compound	space group	system	functional	remark	result
beta-gallium oxide	C2/m	substitutional tin impurity at the gallium site, q = +1 defects on Ga(oct) sites at 1E20/cm³, excl. free-carrier scattering	r2SCAN + T-matrix and Boltzmann transport	this method missed its lab check on dopants that give free carriers; the longest shear waves are probably too slow	mean rate of pure mass-difference scattering of phonons by defects at 1 THz 0.043 ns⁻¹
zinc-blende silicon carbide	-	substitutional boron impurity at the silicon site, defect charge -1, concentration 1e20 cm⁻³, carrier-phonon scattering not included	PBEsol (partly with r2SCAN force constants) + T-matrix and Boltzmann transport	the same calculation in r2SCAN missed its lab check on dopants that give free carriers	mean rate of pure mass-difference scattering of phonons by defects at 2 THz 0.028 ns⁻¹; mean rate of pure mass-difference scattering of phonons by defects at 3 THz 0.14 ns⁻¹; mean rate of pure mass-difference scattering of phonons by defects at 4 THz 0.47 ns⁻¹; mean rate of pure mass-difference scattering of phonons by defects at 6 THz 2.5 ns⁻¹; mean rate of pure mass-difference scattering of phonons by defects at 8 THz 11 ns⁻¹; mean rate of pure mass-difference scattering of phonons by defects at 12 THz 70 ns⁻¹
zinc-blende aluminum arsenide	F-43m	substitutional carbon impurity at the aluminum site, defect charge -1, concentration 1e20 cm⁻³, carrier-phonon scattering not included	HSE06 (partly with r2SCAN force constants) + T-matrix and Boltzmann transport	the same calculation in r2SCAN missed its lab check on dopants that give free carriers; from a small supercell, whose images affect the defect strongly; the force constants are rough	mean rate of pure mass-difference scattering of phonons by defects at 0.5 THz 0.00062 ns⁻¹; mean rate of pure mass-difference scattering of phonons by defects at 1 THz 0.011 ns⁻¹; mean rate of pure mass-difference scattering of phonons by defects at 1.5 THz 0.064 ns⁻¹; mean rate of pure mass-difference scattering of phonons by defects at 2 THz 0.27 ns⁻¹; mean rate of pure mass-difference scattering of phonons by defects at 3 THz 2.8 ns⁻¹; mean rate of pure mass-difference scattering of phonons by defects at 4 THz 3.9 ns⁻¹
wurtzite zinc oxide	P6_3mc	substitutional iron impurity at the zinc site, defect density 1e20 cm-3, +1 charge state, 5 unpaired spins, electron-phonon scattering not included	HSE06 (partly with r2SCAN force constants) + T-matrix and Boltzmann transport	the same calculation in r2SCAN missed its lab check on dopants that give free carriers; leaves out scattering by the defect's spin or reorientation	mean rate of pure mass-difference scattering of phonons by defects at 1.5 THz 0.018 ns⁻¹; mean rate of pure mass-difference scattering of phonons by defects at 2 THz 0.062 ns⁻¹; mean rate of pure mass-difference scattering of phonons by defects at 3 THz 0.76 ns⁻¹; mean rate of pure mass-difference scattering of phonons by defects at 4 THz 1.8 ns⁻¹